| Crystal | Space group | System | Method | Result |
|---|---|---|---|---|
| Au3Ga3SSe5 | Cm, #8 | using the In3Ga3SSe5 cell parameters | r²SCAN | DOS within ~0.4 eV of EF 0.293 states/eV per atom |
| dimolybdenum boride (Mo2B) | P-31m, #162 | - | GGA-PBEsol | DOS within ~0.4 eV of EF 0.529 states/eV per atom; VRH shear modulus G 136.2 GPa; VRH Young's modulus 349.9 GPa; elastic modulus C11 430.1 GPa; elastic modulus C12 173.6 GPa; elastic modulus C13 200.3 GPa |
| Zr2AgAuZn2 | Amm2, #38 | - | r2SCAN+SOC | DOS within ~0.4 eV of EF 0.560 states/eV per atom |
| In5GaAs3Bi3 | P3m1 | - | GGA-PBEsol | DOS within ~0.4 eV of EF 0.138 states/eV per atom; VRH shear modulus G 17.00 GPa; VRH Young's modulus 45.15 GPa; elastic modulus C11 67.39 GPa; elastic modulus C12 32.67 GPa; elastic modulus C13 28.74 GPa |
| Sr2CoIrIn4 | Amm2 | - | r2SCAN+rVV10 | DOS within ~0.4 eV of EF 0.678 states/eV per atom; formation energy referenced to the Cmcm phases of SrIrIn2 and SrCoIn2 5.237 meV atom⁻¹ |
| cubic MgTi2O4 | - | under uniaxial strain of +2% in the [001] direction, other dimensions fixed | r2SCAN+rVV10 | DOS within ~0.4 eV of EF 0.609 states/eV per atom |
| Ba4Ir2Pt2C3N | Fmmm, #69 | - | LAK | DOS within ~0.4 eV of EF 0.366 states/eV per atom |
| Pd3Pt3Ag2 | P2/m, #10 | - | LDA | DOS within ~0.4 eV of EF 1.219 states/eV per atom |
| Ga3N2As | P3m1, #156 | (10-10) plane strained biaxially by +2% | HSEsol | DOS within ~0.4 eV of EF 0.073 states/eV per atom; avg. in-plane stress (+ = tension) 5.320 GPa |
| CoNiAu2Sn8 | I4/mmm, #139 | - | GGA-PBEsol | DOS within ~0.4 eV of EF 0.493 states/eV per atom; max. Γ phonon freq. (computed cell) 167.1 cm^-1; formation energy referenced to the P4/mmm phases of CoAuSn4 and NiAuSn4 -1.948 meV atom⁻¹ |
| YLuCo4Ge4 | Cmmm, #65 | - | HISS | DOS within ~0.4 eV of EF 0.211 states/eV per atom; VRH shear modulus G 104.4 GPa; VRH Young's modulus 255.0 GPa; max. Γ phonon freq. (computed cell) 333.5 cm^-1; formation energy referenced to the I4/mmm phases of YCo2Ge2 and LuCo2Ge2 1.026 meV atom⁻¹; VRH Poisson's ratio 0.221 |
| PdPtAuCu2 | Cm | - | BEEF-vdW | DOS within ~0.4 eV of EF 0.548 states/eV per atom; formation energy referenced to the C2/m phases of Pd2AuCu2 and Pt2AuCu2 -0.960 meV atom⁻¹ |
| Fe2NiTe3 | R-3c, #167 | - | GGA-PBEsol | DOS within ~0.4 eV of EF 0.936 states/eV per atom; VRH shear modulus G 63.26 GPa; VRH Young's modulus 164.1 GPa; max. Γ phonon freq. (computed cell) 247.6 cm^-1; VRH Poisson's ratio 0.297; isotropic aggregate VP 4.915 km/s |
| KNaN2Cl | C2/m, #12 | - | GGA-PBEsol | DOS within ~0.4 eV of EF 0.450 states/eV per atom; VRH shear modulus G 11.85 GPa; VRH Young's modulus 30.28 GPa; max. Γ phonon freq. (computed cell) 1876 cm^-1; formation energy referenced to the C2/m phases of K2N2Cl and Na2N2Cl 15.22 meV atom⁻¹; VRH Poisson's ratio 0.277 |
| RuCoNi2Si8 | P4/mmm | - | LDA | DOS within ~0.4 eV of EF 0.327 states/eV per atom |
| Zr8AsP3 | I4mm | - | vdW-DF3-opt2 | DOS within ~0.4 eV of EF 0.603 states/eV per atom |
| Sc4Pd3AuAg4 | Imm2 | - | GGA-PBEsol | DOS within ~0.4 eV of EF 0.508 states/eV per atom; VRH shear modulus G 42.14 GPa; VRH Young's modulus 113.2 GPa; max. Γ phonon freq. (computed cell) 244.7 cm^-1; formation energy referenced to the I4mm phases of ScAuAg and ScPdAg -1.081 meV atom⁻¹; VRH Poisson's ratio 0.343 |
| RuPt3 | Pm-3m | - | LDA | DOS within ~0.4 eV of EF 1.377 states/eV per atom; ΔE_mix vs. Fm-3m Pt and Fm-3m Ru 37.46 meV atom⁻¹ |
| Ti6HfSiC4 | P-6m2, #187 | using the Ti6AlSiC4 cell parameters | GGA-PBEsol | DOS within ~0.4 eV of EF 0.427 states/eV per atom |
| AgCr4NiS8 | F-43m, #216 | - | LDA | DOS within ~0.4 eV of EF 0.513 states/eV per atom; spin polarization around the Fermi energy 49.35 %; maximum spin magnetic moment on a single atom 2.397 μ_B |
| Pb5SnS5Te | P3m1 | -3% biaxial strain in the (11-20) plane | LDA | DOS within ~0.4 eV of EF 0.087 states/eV per atom |
| Y2Hf2Ru3Ir | I4mm, #107 | - | OFR2 | DOS within ~0.4 eV of EF 0.308 states/eV per atom |
| BaSrAu4Ag2Zn4 | C2/m, #12 | pressurized to 1.5 GPa | vdW-DF-cx | DOS within ~0.4 eV of EF 0.365 states/eV per atom |
| V2S | P4/nmm, #129 | - | optB88-vdW | DOS within ~0.4 eV of EF 0.729 states/eV per atom |
| Mn4ZnGa3Ge4 | Amm2 | - | GGA-PBEsol | DOS within ~0.4 eV of EF 0.482 states/eV per atom; spin polarization around the Fermi energy -29.19 %; VRH shear modulus G 72.90 GPa; VRH Young's modulus 184.8 GPa; max. Γ phonon freq. (computed cell) 302.4 cm^-1; maximum spin magnetic moment on a single atom 1.948 μ_B |
| NbSn2PtSe8 | P2/m | - | rVV10 | DOS within ~0.4 eV of EF 0.432 states/eV per atom; VRH shear modulus G 16.08 GPa; VRH Young's modulus 42.18 GPa; VRH Poisson's ratio 0.312 |
| Ti6Al3CN2 | C2/m, #12 | using the Hf6Al3CN2 cell parameters | optB88-vdW | DOS within ~0.4 eV of EF 0.694 states/eV per atom |
| Ti8CO | Fm-3m, #225 | - | SCAN | DOS within ~0.4 eV of EF 0.990 states/eV per atom; formation energy referenced to the Pm-3m phases of Ti4O and Ti4C -24.87 meV atom⁻¹ |
| Al5B2P2N5 | R3m, #160 | - | HSE06 | DOS within ~0.4 eV of EF 0.084 states/eV per atom |
| Mg2Sc2Co | I4/mmm, #139 | - | vdW-DF-cx | DOS within ~0.4 eV of EF 0.643 states/eV per atom; spin polarization around the Fermi energy -0.75 %; maximum spin magnetic moment on a single atom 0.778 μ_B |
| TaFeNi2 | I4/mmm, #139 | - | AM05 | DOS within ~0.4 eV of EF 0.808 states/eV per atom; spin polarization around the Fermi energy -50.36 %; maximum spin magnetic moment on a single atom 1.750 μ_B |
| LaRhGe3 | Fmm2, #42 | - | LAK | DOS within ~0.4 eV of EF 0.300 states/eV per atom |